Calculated properties

| Compound | Symmetry | System | Method | Remark | Result |
|---|---|---|---|---|---|
| Al2O3 | - | Ga migration by the interstitial mechanism, corundum, charge +1 | RPA+ on HSE06's orbitals | this method missed its lab check | activation energy for 3D migration 1.86 eV |
| YAlO3 | Pnma | Y migration by the vacancy mechanism, charge: 3, path: the easiest | HSE06 on a learned potential's paths | - | diffusion barrier 3.98 eV |
| Ca3Ga2O6 | I4/mmm, No. 139 | O vacancy diffusion, ion charge: -2, path: the easiest | HSE06 on a learned potential's paths | - | diffusion barrier 0.50 eV |
| zircon-type HfO4Si | - | W_{i} diffusion, charge state +6 | HSE06 | - | migration energy along [0 0 1] 1.44 eV |
| wurtzite OZn | - | Mo_{i} diffusion, charge state +4, unpaired electrons: 2 | RPA+ on HSE06's orbitals | In r2SCAN a form with the displaced host atom further from the guest, or the host further rearranged, lies up to 0.8 eV below the lowest compact form; this method missed its lab check | migration energy barrier E_m within the (0 0 1) plane 1.19 eV |
| rhombohedral FOY | - | Sn–vacancy pair moving on the Y sublattice, charge state -2 | RPA+ on HSE06's orbitals | this method missed its lab check | migration energy barrier E_m within the (0 0 1) plane 3.33 eV |
| ZrO2 | P21/c | Mn migration by the interstitial mechanism, monoclinic, charge +2, unpaired electrons: 3 | HSE06 | If the spin changes on the way, to 5 unpaired electrons, the barrier in r2SCAN could be as low as 2.84 eV; If the spin changes on the way, to 5 unpaired electrons, the barrier in HSE06 could be as low as 2.46 eV | migration energy along [1 0 1] 3.19 eV |
| rutile O2Ti | - | Y–vacancy pair moving on the Ti sublattice, charge state -5 | HSE06 | The guest and the vacancy have formal charges of one sign, so they may repel, and be kept together only by the definition; this method missed its lab check | migration energy along the [0 0 1] direction 2.05 eV |